DFT results

- La3Pt2CuIn3 (P-62m): DFT-r2SCAN formation energy per atom -0.92 eV atom⁻¹
- In₂MgSrI₆ (R3, no. 146): r2SCAN+rVV10 formation energy per atom -1.08 eV atom⁻¹
- CsRb2Tl3F6 (C2/m): DFT-r2SCAN formation energy per atom -2.34 eV atom⁻¹
- AuCo₂Zr₃ (P4/mmm, no. 123): DFT-r2SCAN formation energy per atom -0.37 eV atom⁻¹